Computed values

Task: estimate the PBEsol on HSE06 geometries result for a Ga monovacancy (V$_{\mathrm{Ga}}$) in beta-Ga$_2$O$_3$ (charge -1, spin 1, on the Ga site with 4 O at a mean 1.84 Å, about C2h symmetry, nucleus: Ga with 6 O at 1.93 to 2.10 Å, 3.47 Å from the atom with the most spin, mean of 2 alike).
Answer: e²qQ/h for ⁶⁹Ga 12.3 MHz and spin density integrated over the atom's Voronoi cell -0.001 electrons

Q: What does DD-PBE0 on HSE06 geometries give for As on N's site in wurtzite GaN [P63mc] (charge +1, spin 1/2, about C1 symmetry, nucleus: Ga with 4 N at 1.96 to 1.97 Å, 3.27 Å from the atom with the most spin) (remark: the sign means little, as η is near 1)?
A: The e²qQ/h for ⁶⁹Ga is -3.76 MHz.